First-principles data

Formula; Symmetry; System; Method; Result
SnGe2Si5; Pmm2; -; MACE-MPA-0 (machine-learned potential); formation energy from the elements 0.07 eV/atom
PbCd2S3; Imm2; +1.5% uniaxial strain along [001]; DFT-HSE06; calculated E_gap 2.50 eV
Pd5FeV2; I4/mmm, #139; in the Co2FePd5 lattice; PBEsol+DMFT; "long-time d-shell moment in the paramagnet (maximum over sites) 2.749 Bohr magnetons; instantaneous d-shell moment (maximum over sites) 2.876 Bohr magnetons"
SnTi2Ca2SiO10; C2, #5; -; DSH; calculated direct gap E_g,dir 5.861 eV
InZnCu; F-43m, #216; -; DFT-HSE06; minimum optical phonon frequency ω_min at the Γ point (imaginary modes negative) 122.8 cm-1
NbTiP2; P-3m1, #164; in the TiWP2 lattice; MS2; "near-Fermi-level density of states (DOS, window half-width ≈ 0.2 eV) 0.620 states/eV per atom; average Fermi velocity 3.485 10⁵ m/s"
Pb2Li2S3; C2/m, #12; -; PET-OMAD-S (machine-learned potential); average volume per atom 22.4 Å³ per atom
HfV3N2; Amm2; -; DFT-r2SCAN; minimum optical phonon frequency ω_min at the Γ point (imaginary modes negative) -70.08 cm-1